Simulation summary

CsRb2TaTe5 in P1, No. 1 was studied in r2SCAN+rVV10, where its magnetization M equals 0.00 Bohr magnetons per atom.

Mg2ScCr3S8 in R-3m, No. 166 was studied in DFT (r2SCAN), where its magnetization M equals 0.00 Bohr magnetons per atom.

SrCo2As2 in I4/mmm, No. 139 was studied in DFT (r2SCAN), where its magnetization M equals 0.00 Bohr magnetons per atom.

Within DFT-PBE, Pb3IF5 in Cmcm, No. 63 is found to have a magnetization M of 0.00 Bohr magnetons per atom.

Within DFT (r2SCAN), Ba2Mn3CoAs4 in P42/mcm, No. 132 is found to have a magnetization M of 0.00 Bohr magnetons per atom.

ErRhBe in Pnma, No. 62 was studied in DFT-PBE (remark: 4f moments left out), where its magnetization M equals 0.00 Bohr magnetons per atom.

calcium bromide in P-3m1, No. 164 was studied in r2SCAN+rVV10, where its magnetization M equals 0.00 Bohr magnetons per atom.

Gd2Ir6Cu6Zn5 in R-3m was studied in DFT (r2SCAN), where its magnetization M equals 0.74 Bohr magnetons per atom.